When the aqueous cleavage of the Si-O bond of Si-OH at a corner of the cube Si8O12, whose other corners bear H (a cluster model of SiO2) by OH⁻ (3 further explicit waters, etchant at 1 mol/L, associative path) is calculated with r²SCAN-D4/SMD//B3LYP-D4 (remark: this method missed its lab check; the change with temperature is unreliable), the log10 of the reaction rate per bond in 1/s from the Eyring equation at 80 °C with 1 M etchant is 3.2.